Computed values

At the MACE-MPA-0 (machine-learned potential) level, Rb3Al2GaBi3H3 (R3) shows a transverse acoustic velocity v_T in polycrystalline form of 1.405 km s⁻¹ and a Debye temperature (elastic) of 152.7 K. At the PET-OMat-S (machine-learned potential) level, TaTi2Fe3Co3Si3 (Imm2) shows a transverse acoustic velocity v_T in polycrystalline form of 3.457 km s⁻¹ and a Debye temperature (elastic) of 502.0 K. According to DFT-PBEsol, Ba2Ac2O4IBr (Amm2) has a transverse acoustic velocity v_T in polycrystalline form of 1.607 km s⁻¹ and a Debye temperature (elastic) of 181.5 K. According to DFT-PBEsol, Cr2PtAu5 (I4/mmm) has a transverse acoustic velocity v_T in polycrystalline form of 1.633 km s⁻¹ and a Debye temperature (elastic) of 217.4 K. According to DFT-PBEsol, Ga6P3As2Sb (P-4m2) has a transverse acoustic velocity v_T in polycrystalline form of 3.022 km s⁻¹ and a Debye temperature (elastic) of 355.1 K. At the DFT-PBEsol level, KLiSe (Pnma) shows a transverse acoustic velocity v_T in polycrystalline form of 2.296 km s⁻¹ and a Debye temperature (elastic) of 265.6 K. At the MACE-MPA-0 (machine-learned potential) level, YLu3O8 (Cm) shows a transverse acoustic velocity v_T in polycrystalline form of 2.792 km s⁻¹ and a Debye temperature (elastic) of 401.7 K. According to DFT-r2SCAN, Al6AsN5 (P31m) has a transverse acoustic velocity v_T in polycrystalline form of 5.427 km s⁻¹ and a Debye temperature (elastic) of 786.0 K. According to DFT-PBEsol, Mg5CdHfO8 (Immm) has a transverse acoustic velocity v_T in polycrystalline form of 3.831 km s⁻¹ and a Debye temperature (elastic) of 567.8 K. At the SevenNet-0 (machine-learned potential) level, BeCd3Se2Te2 (C2) shows a transverse acoustic velocity v_T in polycrystalline form of 1.564 km s⁻¹ and a Debye temperature (elastic) of 170.4 K. According to DFT-PBEsol, CaMg2S3 (Immm) has a transverse acoustic velocity v_T in polycrystalline form of 4.161 km s⁻¹ and a Debye temperature (elastic) of 513.6 K. At the PET-OMat-S (machine-learned potential) level, Nb2MoW (Ama2) shows a transverse acoustic velocity v_T in polycrystalline form of 2.326 km s⁻¹ and a Debye temperature (elastic) of 301.2 K. According to DFT-PBEsol, Al3As2Bi (Imm2) has a transverse acoustic velocity v_T in polycrystalline form of 2.632 km s⁻¹ and a Debye temperature (elastic) of 296.2 K. At the DFT-r2SCAN level, AgMnInSe3 (P1) shows a transverse acoustic velocity v_T in polycrystalline form of 1.607 km s⁻¹ and a Debye temperature (elastic) of 179.9 K. At the DFT-PBEsol level, Sc3Ga2N5 (C2/m) shows a transverse acoustic velocity v_T in polycrystalline form of 4.713 km s⁻¹ and a Debye temperature (elastic) of 712.6 K. According to SevenNet-l3i5 (machine-learned potential), SrCaRh2Sn2 (Imma) has a transverse acoustic velocity v_T in polycrystalline form of 1.357 km s⁻¹ and a Debye temperature (elastic) of 152.2 K. According to PET-MAD-S 1.6+D3(BJ) (machine-learned potential), ZnGa2SeSTe2 (P1) has a transverse acoustic velocity v_T in polycrystalline form of 2.218 km s⁻¹ and a Debye temperature (elastic) of 247.2 K. According to DFT-PBEsol, ZrTi3N4O2 (Cm) has a transverse acoustic velocity v_T in polycrystalline form of 4.511 km s⁻¹ and a Debye temperature (elastic) of 665.3 K. At the PET-OMAD-S (machine-learned potential) level, Ir7Ru (P-6m2) shows a transverse acoustic velocity v_T in polycrystalline form of 2.920 km s⁻¹ and a Debye temperature (elastic) of 402.6 K. According to DFT-HSE06, WPt (Pmma) has a transverse acoustic velocity v_T in polycrystalline form of 2.880 km s⁻¹ and a Debye temperature (elastic) of 386.4 K. According to PET-MAD-S 1.6 (machine-learned potential), Mg2CdSc6Zn3 (Cmmm) has a transverse acoustic velocity v_T in polycrystalline form of 2.990 km s⁻¹ and a Debye temperature (elastic) of 361.2 K. At the DFT-PBEsol level, Ti2FeB6 (R-3m) shows a transverse acoustic velocity v_T in polycrystalline form of 6.392 km s⁻¹ and a Debye temperature (elastic) of 1044 K. At the DFT-PBEsol level, Sc2InAl2N5 (C2/m) shows a transverse acoustic velocity v_T in polycrystalline form of 5.158 km s⁻¹ and a Debye temperature (elastic) of 780.0 K. According to PET-MAD-S 1.6 (machine-learned potential), Rb4AlGa3Si2Ge2 (Imm2) has a transverse acoustic velocity v_T in polycrystalline form of 2.579 km s⁻¹ and a Debye temperature (elastic) of 274.0 K. At the DFT-PBEsol level, magnesium silicon arsenide (MgSiAs2) (Pna2_1) shows a transverse acoustic velocity v_T in polycrystalline form of 2.723 km s⁻¹ and a Debye temperature (elastic) of 317.1 K. According to DFT-PBEsol, CaAg2SiS4 (I222) has a transverse acoustic velocity v_T in polycrystalline form of 1.840 km s⁻¹ and a Debye temperature (elastic) of 226.4 K. At the PET-OMat-S (machine-learned potential) level, B2Al2NAsP2 (C2) shows a transverse acoustic velocity v_T in polycrystalline form of 4.811 km s⁻¹ and a Debye temperature (elastic) of 661.0 K. At the DFT-PBEsol level, Ir2Rh (Immm) shows a transverse acoustic velocity v_T in polycrystalline form of 3.362 km s⁻¹ and a Debye temperature (elastic) of 462.3 K. According to PET-MAD-S 1.6 (machine-learned potential), Ba2Ra4As3I3 (P-1) has a transverse acoustic velocity v_T in polycrystalline form of 1.350 km s⁻¹ and a Debye temperature (elastic) of 126.0 K. According to PET-OMAD-S (machine-learned potential), PbZnCd2Se2Te2 (Cm) has a transverse acoustic velocity v_T in polycrystalline form of 1.444 km s⁻¹ and a Debye temperature (elastic) of 154.8 K.